Task: estimate the r2SCAN result for triclinic Ni2AlZr2N5 in P-1, no. 2.
Answer: largest atomic moment 1.42 μB and magnetisation 0.00 T

Task: estimate the r²SCAN+rVV10 result for monoclinic LaScC2 in P2/m, no. 10.
Answer: magnetic moment 0.00 μB per atom

Q: What does r2SCAN give for NiNbO4 in C2/m?
A: The shear modulus is 49 GPa and the Young's modulus is 135 GPa.

Q: What does r²SCAN+U give for MnIrO4 in Cmmm?
A: The largest atomic moment is 3.08 μB, the magnetisation is 0.40 T, the size of the spin polarisation at Fermi level is 41 % and the lead of parallel spins over the best other order is 29.2 meV per magnetic atom.

Task: estimate the the RPA on formation and cohesion (on r²SCAN's orbitals) result for cubic BeB2 (beryllium diboride) in F-43m, no. 216.
Answer: formation energy by the RPA -0.01 eV per atom and cohesive energy by the RPA 4.81 eV per atom
Experiment gives BeB2 (phase not stated) a formation enthalpy of -15.5 kcal/mol (298 K).

Task: estimate the r2SCAN result for orthorhombic BeB2O4 in Pna21, no. 33.
Answer: calculated band gap 8.81 eV

Q: What does r2SCAN give for triclinic CuGa2Si2N5 in P1, no. 1?
A: The formation energy is -0.77 eV per atom.

Q: What does HSE06+D3 give for CuAs2O4 in P42/mbc?
A: The formation energy is -1.05 eV per atom.

Task: estimate the r2SCAN result for monoclinic Fe3CoRuAl5 in Pm, no. 6.
Answer: magnetic moment 0.61 μB per atom

Task: estimate the r2SCAN result for orthorhombic W2NiC2 in Pmm2, no. 25.
Answer: largest atomic moment 0.80 μB and size of the spin polarisation at Fermi level 41 %

Task: estimate the HSE06 result for monoclinic Ag3CuF6 in P21/c, no. 14.
Answer: calculated band gap 1.60 eV

Q: What does r2SCAN give for the (210) surface of RaBaCaIrO6 in F-43m?
A: The surface energy is 1.21 J/m².